Simulation summary

fcc Cu(111) / bcc Mo(110) junction, listed from the bottom up, matched at 10:8 surface cells, strained by up to 0.9%, each crystal's close-packed rows turned from the last one's by 6° by RPBE (remark: the same calculation in r2SCAN missed its lab check; an idealized interface) => work of adhesion (between the lower Cu and the upper Mo) 2.85 J/m²
L12 Al3Sc(111) / 7 atomic planes of Ta-terminated rock-salt TaN(111) / L12 Al3Sc(111) junction, listed from the bottom up, matched at 4:13:4 surface cells, strained by up to 2.1%, each crystal's close-packed rows turned from the last one's by 14° then 14°, the two leads twinned by RPBE (remark: the same calculation in r2SCAN missed its lab check; an idealized interface) => work of adhesion (between the TaN and the upper Al3Sc) 3.07 J/m²
coincidence interface of Mo(110) with O-terminated α-quartz SiO2(0001), matched at 17:6 surface cells, rotated by 4.7°, SiO2 strained by -0.9% and -4.3% by DFT (r2SCAN) (remark: this method missed its lab check; an idealized interface; the partner is strained, as a thick film wouldn't be; the partner has distorted; the bare oxygen-rich face may have a lower form) => work of adhesion 6.02 J/m², work of separation (each face keeping its interfacial atoms) 6.05 J/m²
the W-terminated WC-type WC(0001) / fcc Rh(111) junction, listed from the bottom up, matched at 13:16 surface cells, strained by up to 1.2%, each crystal's close-packed rows turned from the last one's by 14° by DFT-PBEsol (remark: the same calculation in r2SCAN missed its lab check; an idealized interface; a lower structure may exist) => work of adhesion (between the lower WC and the upper Rh) 5.45 J/m²
rock-salt TaC(001) / hcp Ru(0001) junction, listed from the bottom up, matched at 3:5 surface cells, strained by up to 2.5%, each crystal's close-packed rows turned from the last one's by 14° by DFT (r2SCAN) (remark: this method missed its lab check; an idealized interface) => work of adhesion (between the lower TaC and the upper Ru) 3.12 J/m²
the bcc Mo(110) / CsCl-type RuAl(110) junction, listed from the bottom up, matched at 11:6 surface cells, strained by up to 0.6%, each crystal's close-packed rows turned from the last one's by 9° by DFT-PBEsol (remark: the same calculation in r2SCAN missed its lab check; an idealized interface) => work of adhesion (between the lower Mo and the upper RuAl) 4.78 J/m²
interface between fcc Cu(111) and CsCl-type NiAl(110), listed from the bottom up, matched at 16:8 surface cells, strained by up to 2.6%, each crystal's close-packed rows turned from the last one's by 10° by DFT (r2SCAN) (remark: this method missed its lab check; an idealized interface) => work of adhesion (between the lower Cu and the upper NiAl) 2.75 J/m²
the coincidence interface of Al3Sc(111) with N-terminated wurtzite AlN(000-1), matched at 4:13 surface cells, rotated by 13.9°, AlN strained by 3.2% and 3.2% by DFT-PBEsol (remark: the same calculation in r2SCAN missed its lab check; an idealized interface; a lower structure may exist; depends a little on the partner's thickness) => work of adhesion 3.33 J/m²
the Si-terminated fluorite CoSi2(111) / 7 atomic planes of N-terminated rock-salt TaN(111) / Si-terminated fluorite CoSi2(111) junction, listed from the bottom up, matched at 9:13:9 surface cells, strained by up to 0.4%, each crystal's close-packed rows turned from the last one's by 14° then 14°, the two leads aligned by DFT-PBEsol (remark: the same calculation in r2SCAN missed its lab check; an idealized interface) => work of adhesion (between the TaN and the upper CoSi2) 1.24 J/m²
N-terminated rock-salt TaN(111) barrier layer of 7 atomic planes between bcc W(110) leads, listed from the bottom up, matched at 6:5:6 surface cells, strained by up to 1.3%, each crystal's close-packed rows turned from the last one's by 19° then 19° by DFT (r2SCAN) (remark: this method missed its lab check; an idealized interface; a lower structure may exist) => work of adhesion (between the TaN and the upper W) 2.52 J/m²
the Si-terminated fluorite CoSi2(111) / 4 atomic planes of bcc Mo(110) / Si-terminated fluorite CoSi2(111) junction, listed from the bottom up, matched at 8:15:8 surface cells, strained by up to 3%, each crystal's close-packed rows turned from the last one's by 5° then 5°, the two leads aligned by RPBE (remark: the same calculation in r2SCAN missed its lab check; an idealized interface) => work of adhesion (between the Mo and the upper CoSi2) 3.06 J/m²
fcc Rh(111) / 1 atomic plane of hcp Ru(0001) / fcc Rh(111) junction, listed from the bottom up, strained by up to 0.4%, close-packed rows parallel, the two leads twinned by DFT-PBEsol (remark: the same calculation in r2SCAN missed its lab check; an idealized interface) => work of adhesion (between the Ru and the upper Rh) 5.60 J/m²
the bcc Mo(110) / Pnma Ru2Si(010) junction, listed from the bottom up, matched at 11:2 surface cells, strained by up to 0.4%, each crystal's close-packed rows turned from the last one's by 6° by DFT-PBEsol (remark: the same calculation in r2SCAN missed its lab check; an idealized interface) => work of adhesion (between the lower Mo and the upper Ru2Si) 4.81 J/m²
bcc Ta(110) / C54 TiSi2(001) junction, listed from the bottom up, matched at 10:4 surface cells, strained by up to 0.9%, each crystal's close-packed rows turned from the last one's by 4°, with a the shortest axis and c the longest by RPBE (remark: the same calculation in r2SCAN missed its lab check; an idealized interface) => work of adhesion (between the lower Ta and the upper TiSi2) 3.63 J/m²
bcc W(110) / Si-terminated fluorite CoSi2(111) junction, listed from the bottom up, matched at 12:7 surface cells, strained by up to 1.4%, each crystal's close-packed rows turned from the last one's by 24° by DFT-PBEsol (remark: the same calculation in r2SCAN missed its lab check; an idealized interface) => work of adhesion (between the lower W and the upper CoSi2) 4.07 J/m²
Si-terminated fluorite NiSi2(111) / C11b WSi2(110) junction, listed from the bottom up, matched at 4:3 surface cells, strained by up to 1.6%, close-packed rows parallel by RPBE (remark: the same calculation in r2SCAN missed its lab check; an idealized interface) => work of adhesion (between the lower NiSi2 and the upper WSi2) 1.82 J/m²
the bcc Mo(110) / Rh2Si-terminated MnP-type RhSi(101) junction, listed from the bottom up, matched at 8:2 surface cells, strained by up to 2.7%, each crystal's close-packed rows turned from the last one's by 4° by RPBE (remark: the same calculation in r2SCAN missed its lab check; an idealized interface) => work of adhesion (between the lower Mo and the upper RhSi) 3.24 J/m²
fcc Cu(111)–B32 LiAl(110) contact, listed from the bottom up, matched at 10:2 surface cells, strained by up to 1.2%, each crystal's close-packed rows turned from the last one's by 6° by DFT-PBEsol (remark: the same calculation in r2SCAN missed its lab check; an idealized interface) => work of adhesion (between the lower Cu and the upper LiAl) 2.46 J/m²
fcc Rh(111)/bcc Ta(110)/fcc Rh(111) sandwich with 4 atomic layers of Ta, listed from the bottom up, matched at 11:9:11 surface cells, strained by up to 0.4%, each crystal's close-packed rows turned from the last one's by 5° then 5°, the two leads aligned by DFT (r2SCAN) (remark: this method missed its lab check; an idealized interface; it has moments that may be an artifact) => work of adhesion (between the Ta and the upper Rh) 5.61 J/m²
coincidence interface of C54 TiSi2(001) with Ta-terminated WC-type TaN(0001), matched at 7:19 surface cells, rotated by 4.2°, TaN strained by -1.2% and -1.8%, with a the shortest axis and c the longest by r2SCAN+rVV10 (remark: the same calculation in r2SCAN missed its lab check; an idealized interface) => work of adhesion 4.76 J/m²
bcc Mo(110) / 1 atomic plane of rock-salt TiN(001) / bcc Mo(110) junction, listed from the bottom up, matched at 7:5:7 surface cells, strained by up to 2.6%, each crystal's close-packed rows turned from the last one's by 9° then 9° by DFT-PBEsol (remark: the same calculation in r2SCAN missed its lab check; an idealized interface; a layer is distorted or partly rebuilt) => work of adhesion (between the TiN and the upper Mo) 3.17 J/m²
B1 ZrN (001)–FCC Cu (111) contact, listed from the bottom up, matched at 8:15 surface cells, strained by up to 1.3%, close-packed rows parallel by DFT-PBEsol (remark: the same calculation in r2SCAN missed its lab check; an idealized interface) => work of adhesion (between the lower ZrN and the upper Cu) 1.58 J/m²
the bcc Mo(110) / fcc Ir(111) junction, the lowest in energy of 3 small samples, listed from the bottom up, matched at 14:15 surface cells, strained by up to 1.1%, each crystal's close-packed rows turned from the last one's by 11°, with about 25% of the atoms exchanged at random between the two interfacial planes by RPBE (remark: the same calculation in r2SCAN missed its lab check; the mixing is imposed, and needn't be stable) => work of adhesion (between the lower Mo and the upper Ir, including the energy of unmixing) 4.77 J/m²
Cu/TaC/Cu sandwich with fcc (111) metal and a 4-plane B1 TaC(001) interlayer, listed from the bottom up, matched at 9:5:9 surface cells, strained by up to 1.3%, each crystal's close-packed rows turned from the last one's by 16° then 16°, the two leads aligned by RPBE (remark: the same calculation in r2SCAN missed its lab check; an idealized interface) => work of adhesion (between the TaC and the upper Cu) 1.31 J/m²